{"formula": "MgSc₃Pd₂ intermetallic", "case": "(110) thin film, about 12 Å thick", "xc": "GAM", "work function Φ [eV]": 3.54}
{"formula": "Ag3PSe4", "sg": "Pmn21", "case": "(100) surface, 7.8 Å film", "xc": "HSE12", "calculated energy gap [eV]": 2.73}
{"formula": "L12 Pd₃Fe", "sg": "Pm3̄m, cubic", "case": "Sc dopant on a Pd site (ScPd), 1 in 24", "xc": "r²SCAN", "remark": "doubtful: it includes the strain energy of another functional's geometry", "energy of substitution [eV]": -1.61}
{"formula": "scandium silver selenide ScAgSe₂", "sg": "P3̄m1, trigonal", "case": "(101̄0) facet, 10.0 Å film", "xc": "LDA", "remark": "doubtful: it includes the strain energy of another functional's geometry", "E_surf [J/m2]": 0.73}
{"formula": "Co₄PtNiAl₂ intermetallic", "sg": "C2/m, monoclinic", "case": "neutral Co-on-Al antisite (CoAl), 32-atom cell, from the pure elements", "xc": "HSE06", "remark": "doubtful: it includes the strain energy of another functional's geometry", "formation energy [eV]": 0.61}
{"formula": "Sc₄Sb₃Se", "sg": "Pmm2, orthorhombic", "case": "Te dopant on a Se site (TeSe), 1 in 4", "xc": "GGA-PBEsol", "mean density of states in a window of roughly ±0.4 eV centred on E_F [states/eV per atom]": 0.401}
{"formula": "Sr₅MgZn₂ intermetallic", "sg": "Fmmm, orthorhombic", "case": "neutral Mg vacancy defect (VMg), 32-atom cell, from the pure elements", "xc": "r2SCAN+SOC", "remark": "doubtful: it includes the strain energy of another functional's geometry", "formation energy [eV]": 0.47}
{"formula": "titanium germanide Ti₅Ge₃", "sg": "P3̄1m, trigonal", "case": "Sn dopant on a Ge site (SnGe), 1 in 18", "xc": "vdW-DF3-opt1", "remark": "doubtful: it includes the strain energy of another functional's geometry", "energy of substitution [eV]": 1.20}